First-principles data

At the DFT-LDA level, orthorhombic CoAgInBi (Pmn2₁) shows a computed energy gap of 0.00 eV.
At the SevenNet-l3i5 (machine-learned potential) level, Sm6TaO12 (R-3) (remark: without LO-TO splitting) shows a highest-frequency Γ mode without LO–TO splitting of 689 cm-1.